Computed values

r2SCAN predicts that Nb4LiAlC2 (P-6m2) (on the lattice of Nb4ZnAlC2) has an average nearest-neighbor distance of 2.342 Å and an average nearest-neighbor distance at the 12-coordinate Li site of 3.036 Å.

r2SCAN gives AuInPd4 (C2/m, no. 12) (biaxial ε_∥ = +1.6%, (001) plane) a V/N of 16 Å3/atom.

PBEsol predicts that ScNiLiAl (F-43m) has a ΔH_f of -0.4 eV atom⁻¹.

PBEsol predicts that CoRh3 (Pm-3m, no. 221) (-0.75% axial strain in the [110] direction) has an electronic density of states near the Fermi level (within about 0.2 eV) of 1.529 states/eV per atom, a mean Fermi velocity ⟨v_F⟩ of 3.350 10⁵ m/s, a spin polarization near the Fermi level of 3.56 %, a largest local spin magnetic moment μ_spin of 1.762 μ_B, a MCA energy (positive for easy-axis anisotropy) of 0.000 meV/atom and a MAE per unit volume (positive for easy-axis anisotropy) of -0.003 MJ/m³.